formula  symmetry  system  method  tensile surface stress τ averaged over in-plane directions [N/m]
Zr4GeP(112) surface  P4/mcc  top layer Zr, then Zr2GeP  r2SCAN meta-GGA  1.9